DFT results

compound & symmetry & case & method & remark & result \\
\hline
Cu$_{6}$InO$_{8}$ & Fm$\bar{3}$m & C$_{\mathrm{O}}$, doped with 12.5% carbon & r2SCAN & - & lattice constant a 9.161 Å; mean distance from the doped site to its 3 nearest neighbours 1.870 Å; change in volume per atom 1.025 % \\
ordered TiTa$_{0.5}$Nb$_{0.5}$C$_{2}$ & Pmmm & neutral Nb$_{\mathrm{Ta}}$, 32-atom supercell, referenced to the pure elements & r2SCAN & - & formation energy 0.25 eV \\
CoAgCu3 & I4mm & Cd substituting for Cu (next to 4 Ag, 4 Co and 4 Cu), 1 in 15 & PBEsol+DMFT & - & largest lasting moment of a d shell in the paramagnet 1.245 μB; largest instantaneous moment of a d shell 1.698 μB \\
RbCaCO3F & P-6m2 & (11-20) surface, 10.2 Å film & HSE06 & - & electron affinity 1.21 eV \\
ordered GeS$_{0.5}$Te$_{0.5}$ & Pmc2$_{1}$ & 2D slab, 4 layers thick & LDA & doubtful & ionization energy 4.23 eV \\
TaNb$_{2}$Mo$_{3}$ & Pmma & neutral Ta$_{\mathrm{Mo}}$ (site 2 of 3), 24-atom supercell, referenced to the pure elements & PBEsol & - & formation energy 0.03 eV \\
Mg$_{5}$In$_{6}$Al(001) surface & Immm & 20.4 Å thick film & BEEF-vdW & - & computed band gap 0.00 eV \\
Ba$_{2}$TlNbO$_{6}$ & R$\bar{3}$ & neutral Tl$_{\mathrm{Ba}}$, 30-atom supercell, referenced to the pure elements & HSE06 & doubtful: it includes the strain energy of another functional's geometry & formation energy 6.48 eV \\
NaRuPb2O6 & P21/c & (001) surface, 8.1 Å film & r2SCAN & doubtful: the cells may differ in a second way, such as a distortion that only some of them made, so their differences needn't come from the stated change & work function 4.55 eV \\
ordered K$_{0.5}$Na$_{0.5}$HgBr$_{3}$(11$\bar{2}$0) surface & R$\bar{3}$ & 3.6 Å thick film & HSE06 & - & ionization energy 7.20 eV \\
BaPt$_{4}$Al$_{4}$ & - & (101) slab, ca. 8 Å thick, in the ordered crystal's own setting, outermost Al sites occupied by Ga & BEEF-vdW & - & work function 4.44 eV \\
Ba$_{2}$TiNbO$_{6}$ & Fm$\bar{3}$m & neutral Ba$_{\mathrm{i}}$, supercell size: 30 atoms & PBEsol+DMFT & - & largest lasting moment of a d shell in the paramagnet 0.278 μB; largest instantaneous moment of a d shell 1.553 μB \\
Zr2TaMoC4 & P1 & neutral H interstitial, 32-atom cell, from the pure elements & PET-OMat-S (machine-learned potential) & - & formation energy 1.13 eV \\
RbCuC$_{2}$ & P4$_{2}$/mmc & neutral V$_{\mathrm{Cu}}$, supercell size: 32 atoms & M05-2X & doubtful & computed widest gap near the Fermi level 3.161 eV \\
lead dioxide & Pnma & Re$_{\mathrm{Pb}}$, substitution level 1/8 & LDA & - & density of states within about 0.4 eV of the Fermi level 0.102 states/eV per atom \\
ordered Sn$_{0.375}$Ge$_{0.25}$Si$_{0.375}$ & P3m1 & neutral Ge$_{\mathrm{i}}$, 32-atom supercell, referenced to the pure elements & HSE06 & doubtful: it includes the strain energy of another functional's geometry & formation energy 3.19 eV \\
TiCoSi & P$\bar{6}$2m & Cd$_{\mathrm{Co}}$, substitution level 1/9 & HSE06 & - & substitution energy 1.92 eV \\
RbSnCl$_{2}$I(001) surface & P2$_{1}$/m & 8.2 Å thick film & LDA & doubtful: the cell's symmetry or starting geometry may have kept it from a lower structure & ionization energy 5.42 eV \\
RuRhTe$_{4}$ & P2$_{1}$/c & neutral Rh$_{\mathrm{Ru}}$, supercell size: 24 atoms & HSEsol & - & density of states within about 0.4 eV of the Fermi level 0.489 states/eV per atom \\
Ni3Sn-type La$_{3}$Al(0001) surface & - & 13.4 Å thick film & r2SCAN & doubtful & density of states within about 0.2 eV of the Fermi level 1.041 states/eV per atom \\
Ti$_{5}$CuAl$_{4}$ & P4/mmm & - & EAM (force field) & - & elastic constant C44 33.49 GPa; Poisson's ratio (Hill average) 0.348; longitudinal speed of sound in a polycrystal 5.217 km/s; transverse speed of sound in a polycrystal 2.517 km/s; elastic Debye temperature 328.6 K \\
MgAlGaO$_{4}$ & Imma & - & HSE06 & - & energy of mixing from MgAl2O4 and MgGa2O4 in the Fd-3m structure 7.697 meV/atom \\
Zr$_{2}$TiGa$_{2}$(101) surface & P4/mbm & 8.3 Å thick film & PBEsol & - & work function 3.72 eV \\
Sr4Cr3O10 & I4/mmm & S substituting for O (site 4 of 4), 10% S & r2SCAN & not the ground state & lattice constant a 3.843 Å; lattice constant c 31.02 Å; mean distance from the doped site to its 2 nearest neighbours 2.253 Å; change in volume per atom 13.73 % \\